Simulation summary

Within rev-vdW-DF2, bismuth incorporated on the selenium sublattice (Bi$_{Se}$) (site 3 of 4) in Hf$_2$ZrTiSe$_8$ (space group No. 164) (12.5% Bi doping) is found to have an electronic density of states near the Fermi level (within about 0.4 eV) of 0.293 states/eV per atom.

Within GGA-PBEsol, Ti$_3$Hf$_2$C$_2$N$_3$ (space group No. 8) is found to have an electronic density of states near the Fermi level (within about 0.4 eV) of 0.303 states/eV per atom.